Computed values

| formula | space group | method | result |
|---|---|---|---|
| Sc2Ti3Ge4 | P21/c | r2SCAN meta-GGA | bulk modulus 114 GPa |
| Ag$_{2}$CdSiS$_{4}$ | Pc | r2SCAN meta-GGA | magnetic moment 0.00 μB/atom |
| Pb$_{2}$ZrS$_{4}$ | Pbam | HSE06 hybrid DFT | computed least direct gap 1.80 eV; computed band gap with spin-orbit coupling 1.43 eV |
| K$_{2}$MgSnTe$_{4}$(110) | I$\bar{4}$2m | r2SCAN+rVV10 | surface energy 0.31 J/m2 |